Calculated properties

With r²SCAN, we obtain for YZr2Ni (space group P4mm) an ab-plane electron-phonon resistivity at 300 K of 39.20 μΩ cm, a c-axis electron-phonon resistivity at 300 K of 70.78 μΩ cm, an electron-phonon interaction constant lambda of 0.464 and an electronic MFP λ_e (T = 300 K) of 3.663 nm.
Calculations on LiAlGe (lithium aluminum germanide) (space group F-43m) with GGA-PBEsol (remark: without LO-TO splitting) yield a top zone-centre optical mode of 338 cm^-1.
With LDA, we obtain for intermetallic PtCu3 (space group C2/m) a density of states within about 0.2 eV of the Fermi energy of 0.357 states/eV per atom and a mean Fermi velocity ⟨v_F⟩ of 6.809 10⁵ m/s.
Calculations on MgGa2S3Se (space group P1) (lattice parameters set to CdGa2S3Se values) with GGA-PBEsol (remark: without LO-TO splitting) yield a top zone-centre optical mode of 350 cm^-1.